First-principles data

Task: estimate the PBEsol on HSE06 geometries result for the Ca_Zr–F_O complex in monoclinic ZrO2 (charge 0, spin 1/2, on the O site with 3 Zr at a mean 2.09 Å, about C1 symmetry, nucleus: Zr with 7 O at 2.05 to 2.30 Å, 4.03 Å from the atom with the most spin) (remark: this charge is never the stable one; the sign means little, as η is near 1).
Answer: CQ(⁹¹Zr) 25.0 MHz

Q: What does PBEsol on HSE06 geometries give for the Si_Hf–O_i complex in ordered Hf0.5Zr0.5O2 in Pc, No. 7 (polar orthorhombic phase, Hf and Zr in alternate (001) planes, charge +1, spin 1/2, about C1 symmetry, nucleus: Zr with 7 O at 2.03 to 2.31 Å, 2.91 Å from the atom with the most spin) (remark: this charge is never the stable one)?
A: The CQ(⁹¹Zr) is -42.3 MHz and the site spin magnetisation (Voronoi-cell integration) is 0.002 electrons.